First-principles data

Formula; Space group; System; Theory; Cd magnetic moment [μB]; V_rel [Å³]; Minimum Cd-Si distance [angstrom]; Minimum Cd-Nb distance [angstrom]
NbSi2; P6222; added Cd atom, having taken the site of one Si, which it pushed off; DFT (r2SCAN); 0; 26.1; 2.53; 2.72